Calculated properties

Cs2PbSnCl6 (space group P4/mmm) by PBE → volume 37 A^3/atom
Al2PSb (space group R3m), at 1 GPa by RPBE → volume 25 A^3/atom
Mn3PrC2 (space group P6/mmm, #191) by PET-OMat-S (machine-learned potential) → minimum optical phonon frequency ω_min at the Γ point (imaginary modes negative) 128.6 1/cm
vacancy-ordered double perovskite potassium hexabromostannate (space group Fm-3m, #225) by PBEsol (remark: without LO-TO splitting) → maximum zone-center phonon frequency (no LO-TO splitting) 214 1/cm
CaSO4 (space group F-43m), -1% uniaxial strain along [111] by PBE → minimum optical phonon frequency ω_min at the Γ point (imaginary modes negative) -41.31 1/cm, orientationally averaged electronic relative permittivity εr,∞ 1.835, polarization-averaged long-wavelength refractive index 1.355, Δn (ne − no) -0.002; vs measured: unstrained CaSO4 (anhydrite, Cmcm): electronic permittivity = 2.5 (polycrystal, at optical frequencies), refractive index = 1.575, size of the birefringence = 0.044 (single crystal, average value for the natural mineral)
C14 Mn2Ta by PBE → density of electronic states g(E) within roughly 0.4 eV on either side of the Fermi level 1.314 states/eV per atom, spin polarization near EF 1.65 %, largest local spin magnetic moment μ_spin 0.762 μ_B
ordered MnSe0.5Te0.5 (space group P-4m2, #115), lattice fixed to that of Zn2SeTe by LAK → largest local spin magnetic moment μ_spin 4.441 μ_B
Pb2HfNbO6 (space group P4/mmm) by PBE (remark: doubtful: it includes the strain energy of another functional's geometry) → formation energy from the elements -2.2 eV per atom